Simulation summary

[rev-vdW-DF2] scheelite-type CaMoO4, lutetium-for-molybdenum substitution, 1 in 8: net μ_spin per cell = 3 μB, largest local magnetic moment (spin contribution) = 0.450 μB
[MVS] Ti2NbMn3 (P4/mmm), neutral Mn vacancy (next to 4 Nb and 4 Ti), 24-atom cell (remark: doubtful): near-Fermi-level density of states (DOS, window half-width ≈ 0.4 eV) = 0.990 states/eV per atom, spin polarization near E_F = -30.84 %, net μ_spin per cell = 12.95 μB, largest local magnetic moment (spin contribution) = 3.131 μB
[MACE-MPA-0 (machine-learned potential)] SnSiO4 (P63mc): highest phonon frequency at q = 0 for the cell used in the calculation = 1084 cm⁻¹
[r2SCAN] Sc5AsSe5(100) surface (C2/m), 5.7 Å film: near-Fermi-level density of states (DOS, window half-width ≈ 0.2 eV) = 0.413 states/eV per atom
[GAM] Mg6YAg4 (P-6m2), lithium-for-magnesium substitution (4-fold site), 1 in 18 (remark: doubtful: it includes the strain energy of another functional's geometry): substitutional energy = 0.1 eV
[r2SCAN] W2PtPd3(110) surface (Pmm2), 4.5 Å film: mean nearest-neighbor separation = 2.588 Å, geometric slab thickness excluding atomic radii = 2.470 Å, shortest interatomic contact = 2.413 Å
[HSE06] pyrite-type ZnO2, lead-for-zinc substitution, 1 in 16: substitutional energy = 2.4 eV
[LDA] Mo4C3(11-20) surface (R3m), 7.5 Å film: near-Fermi-level density of states (DOS, window half-width ≈ 0.2 eV) = 0.587 states/eV per atom
[r2SCAN] ThSi2-type YSi2 (I41/amd), Hf substituting for Y, 1 in 10: substitutional energy = 1.6 eV
[HSE06] Ti4CrN4 (I4/m): calculated electronic band gap = 0.0 eV
[PBEsol] BaRhCu2(11-20) surface (R-3m), 4.3 Å film: near-Fermi-level density of states (DOS, window half-width ≈ 0.2 eV) = 0.610 states/eV per atom
[r2SCAN] Sc3SnN2 (P63/mmc), carbon-for-nitrogen substitution, 1 in 12: substitutional energy = 2.5 eV
[r2SCAN] Hf3AlN2 (P63/mmc), zinc-for-aluminum substitution, 1 in 8: substitutional energy = 0.9 eV
[r²SCAN+D3(BJ)-ATM] D022 VAl3, silver-for-vanadium substitution, 1 in 9: near-Fermi-level density of states (DOS, window half-width ≈ 0.4 eV) = 0.265 states/eV per atom
[MS-B86bl] FePdAl2 (P4/mmm), zinc-for-aluminum substitution, 1 in 16 (remark: doubtful: the average over energy may be far from the value at the Fermi level itself, and can even change the other way): near-Fermi-level density of states (DOS, window half-width ≈ 0.4 eV) = 0.341 states/eV per atom
[r2SCAN] HfCoPt2 (I4/mmm): magnetization M = 0.4 μB per atom
[rVV10] HfPt4S2Se8 (Cm), sheet, 2 layers (remark: doubtful): E_vac − E_VBM = 5.3 eV
[PBEsol] B4 MgSe, bismuth-for-magnesium substitution, 1 in 24: substitutional energy = 3.5 eV
[r2SCAN] LuLi3Ag2 (C2/m): ΔE_f = -0.1 eV/atom
[HSE06] HfZr2N3 (P21/m): near-Fermi-level density of states (DOS, window half-width ≈ 0.4 eV) = 0.267 states/eV per atom
[r2SCAN] K3ReH6 (Fm-3m), rubidium-for-potassium substitution (6-fold site), 1 in 12 (remark: doubtful: the cells may differ in a second way, such as a distortion that only some of them made, so their differences needn't come from the stated change): substitutional energy = 0.2 eV
[PBEsol] Mn3C2 (R-3c) (remark: doubtful: two programs disagree under PBEsol): ΔE_f = -0.1 eV/atom
[r²SCAN+D3(BJ)-ATM] CsK2CdF5 (Immm), neutral cadmium vacancy, 36-atom cell, from the pure elements: defect formation energy = 8.4 eV
[SevenNet-l3i5 (machine-learned potential)] Sc2MnAgC (P4/mmm), neutral scandium vacancy, 30-atom cell, from the pure elements (remark: not the ground state): defect formation energy = 2.5 eV